Computed values

amorphous In-Ga-Zn oxide (In:Ga:Zn = 1:1:4), Ga atom (with a share of the trapped electrons; neighbours O at 1.86, 1.88 and 2.05 Å; nearest metal Zn at 2.41 Å; 2.38 Å from the defect) at an O vacancy holding one H (charge -1; as H on metal; the missing O was bonded to 2 Ga and 2 Zn; nearest metals Zn at 1.3 Å, Ga at 1.9 Å, Ga at 2.4 Å, Zn at 2.5 Å and Zn at 2.9 Å); LAK ΔSCF on r²SCAN geometries (remark: not checked against measurements; a learned potential made the glass; metals trap two of the electrons, and in HSE06 such forms are almost never as stable as charge +1; without the cell's charged background, about 0.2 eV higher per unit of positive charge); Ga 2p BE shift vs. mean Ga BE of the defect-free film: -0.44 eV
amorphous multicomponent oxide with In, Ga and Zn cations in a mole ratio of 2:3:1, O atom (neighbours Ga at 1.81 Å (which has 4 O), Ga at 1.92 Å (5 O), In at 2.12 Å (6 O)), defect-free, quenched sample 1, 1 eV broadening, energy scale calibrated to ZnO's measured peak; LAK with a full core hole on r²SCAN geometries (remark: such values missed their lab check; a learned potential made the glass); O K-edge onset energy (σ = 0.25 Mb): 532.46 eV; center of gravity of the O K-edge absorption from 528 to 548 eV: 538.69 eV; energy position of peak 1 of 4 in the O K-edge X-ray absorption near-edge structure: 534.0 eV; photon energy of O K-edge absorption peak 2 of 4: 536.9 eV; O K-edge photoabsorption peak location (no. 3 of 4): 544.4 eV; location of the 4th of 4 maxima in the O K-edge absorption cross-section: 547.1 eV
gaseous CoHF2, name: difluorohydridocobalt; G0W0@ωB97X-D3(BJ)//ωB97X-D3(BJ) (remark: not checked against measurements); EB of occupied level 13 (numbered from the HOMO, degenerate levels grouped): 15.1 eV; EB of occupied level 14 (numbered from the HOMO, degenerate levels grouped): 16.5 eV; EB of occupied level 15 (numbered from the HOMO, degenerate levels grouped): 16.7 eV; EB of occupied level 16 (numbered from the HOMO, degenerate levels grouped): 17.2 eV; EB of occupied level 17 (numbered from the HOMO, degenerate levels grouped): 35.8 eV
wurtzite aluminum nitride in P6₃mc, scandium dopant on an aluminum site complexed with a nitrogen self-interstitial (Sc(Al)–Nᵢ), charge +2, spin 1/2, about Cs symmetry, nucleus: N with 3 Al at 1.86 to 1.91 Å and 1 Sc at 2.02 Å, 2.8 Å from the atom with the most spin, mean of 2 alike; r²SCAN on HSE06 geometries; quadrupolar coupling constant CQ for nitrogen-14: -1.01 MHz; spin-up minus spin-down electron count in the atom's Voronoi cell: 0.018 electrons
ordered Hf₀.₅Zr₀.₅O₂ in Pc, carbon dopant on an oxygen site complexed with a lanthanum dopant on a hafnium site (C(O)–La(Hf)), polar orthorhombic phase, Hf and Zr in alternate (001) planes, charge -1, on the O site with 2 Hf at 2.12 to 2.24 Å and 2 Zr at 2.15 to 2.26 Å, atom: C with 1 O at 1.55 Å, 2 Zr at 2.12 to 2.36 Å, 1 Hf at 2.13 Å and 1 La at 2.47 Å, part of the defect; HSE06 ΔSCF on r²SCAN geometries (remark: such values missed their lab check); C 1s core-level shift with respect to C_O in the -2 charge state: 2.65 eV
intermediate of the gas-phase silylation Ir(Me-amd)(CO)2 + Si2H6 → Ir(SiH3)(CO)2 + SiH3N(C(CH3)(NCH3))(CH3), singlet, whose only reacting bonds are the old Ir-N and the new Ir-Si; Me-amd: N,N'-dimethylacetamidinate; PW6B95-D3(BJ)//ωB97X-D3(BJ) (remark: not checked against measurements); enthalpy relative to the separated reactants at 298 K: -91.0 kJ mol⁻¹
protolytic elimination of HF from InF₂I + HI to form InFI₂ in the gas phase; r²SCAN-D4//ωB97X-D3(BJ); reaction enthalpy ΔHr (298 K): -80.6 kJ mol⁻¹
the reaction CH3CCHCCH2* → CH3CCHCCH* + H* on Al-terminated Ni2Al3(10-11); rev-vdW-DF2; breaking C-H bond distance at the TS: 1.74 Å; absolute value of the transition-state imaginary frequency, frozen slab: 758 cm-1; net charge on the adsorbate at the saddle point (Bader partitioning): -3.13 e; ZPE correction to the forward barrier: -0.15 eV
amorphous Ga-Zn mixed oxide with a molar Ga-to-Zn ratio of 5:1, O atom (bonded to 3 Ga; 2.74 Å from the defect) at interstitial H (charge -1; as H on metal; nearest metals Ga at 1.7 Å, Ga at 1.9 Å, Ga at 2.7 Å, Ga at 3.3 Å and Ga at 3.4 Å); DFT-r2SCAN (remark: not checked against measurements; a learned potential made the glass; usually not the lowest form at this charge; without the cell's charged background, about 0.2 eV higher per unit of positive charge; with the core hole its sign may differ); initial-state ΔBE(O 1s) vs. the O mean in the defect-free film: 0.04 eV; defect-induced initial-state shift in the O 1s binding energy of the same atom: -0.02 eV
amorphous Ga-Zn mixed oxide with a molar Ga-to-Zn ratio of 2:1, O atom (bonded to 3 Ga; 3.27 Å from the defect) at interstitial H (charge +1; as a hydroxyl; nearest metals Ga at 2.4 Å, Zn at 2.5 Å, Zn at 2.6 Å, Ga at 2.7 Å and Ga at 3.0 Å); HSE06 on r²SCAN geometries (remark: such values missed their lab check; a learned potential made the glass; includes a lasting rearrangement of the glass); ¹⁷O quadrupolar coupling constant C_Q: 5.84 MHz
GaN(0001) surface with Cl at three-quarter coverage with respect to the top Ga layer, one impact of a neutral 50 eV Ar atom, incident along the normal, on a line that passes 1.65 Å from Cl 1.8 Å above the top and 1.91 Å from Cl 1.8 Å above the top, slab at 0 K, depths below the host's highest atom, negative above it; r²SCAN molecular dynamics (remark: the total energy wasn't well conserved; one trajectory, not a mean); projectile kinetic energy Ek at time 0.8 fs: 50.03 eV; projectile kinetic energy Ek at time 5 fs: 49.93 eV; projectile kinetic energy Ek at time 9.2 fs: 49.11 eV; projectile kinetic energy Ek at time 13.5 fs: 45.66 eV; projectile kinetic energy Ek at time 18 fs: 38.34 eV; projectile kinetic energy Ek at time 22.9 fs: 32.56 eV
amorphous In-Ga-Zn oxide (In:Ga:Zn = 4:2:3), O atom (neighbours In at 2.00 Å (which has 5 O), In at 2.04 Å (5 O), In at 2.10 Å (5 O); 2.44 Å from the defect) at an O vacancy holding two H (charge 0; as two H on metals; the missing O was bonded to 1 In, 1 Ga and 2 Zn; nearest metals Ga at 1.6 Å, Zn at 1.9 Å, In at 2.5 Å, Zn at 2.7 Å and Zn at 3.4 Å); LAK on r²SCAN geometries (remark: such values missed their lab check; a learned potential made the glass); ¹⁷O quadrupolar coupling constant C_Q: 5.12 MHz; asymmetry ηQ of the quadrupole coupling tensor: 0.47
gaseous IrCl3; ωB97M(2)//PBE0-D3(BJ); energy of the singlet relative to the triplet: 11.2 kJ/mol
reaction [Cr(C₆H₆O₇)(H₂O)₄]⁺ ⇌ [Cr(C₆H₅O₇)(H₂O)₃] + H₂O + H⁺ in aqueous solution, ligand, in any protonation state: citrate; r²SCAN-D4/SMD//B3LYP-D4 with no outer waters and a literature proton hydration energy (remark: the same calculation in ωB97M-V/SMD missed its lab check; the method's mean absolute error on like measurements is 4.0 log units); −log Ka at 25 °C: -5.2
N₂O* → N₂* + O* on Ir(111) precovered with 2.9 PF₃/nm², 1.03 nm² cell; rev-vdW-DF2 (remark: not checked against measurements); ΔEr (each adsorbed species calculated separately): -2.17 eV
amorphous InGa₃Zn₂O₈ with an amorphous Al₂O₃ overlayer, Ga atom (bonded to 4 O at 1.85 to 1.97 Å; 3.0 Å from the defect's centre; 0.1 Å into the amorphous Al2O3 from the interface) at an O vacancy (charge +2; 1.9 Å into the amorphous Al2O3 from the interface) in a stack; DFT-HSE06 (remark: one small model of the interface); ground-state intrinsic atomic orbital charge q_IAO of Ga: 1.17 e